Calculated properties

* TiTaNb2N4 [P3m1], C_N center (next to 3 Ta and 3 Ti), 25% C doping, +1.5% biaxial strain in the (0001) plane: DFT (PBEsol) average DOS within approximately ±0.4 eV of the Fermi level 0.339 states/eV per atom